Calculated properties

MgAgLa4HgSn (Pmmm) by DFT (LDA) (remark: doubtful: the cell and its end members may not have kept one structure) → formation energy referenced to the Pmmm phases of Mg₂La₄HgSn and Ag₂La₄HgSn 16.68 meV/atom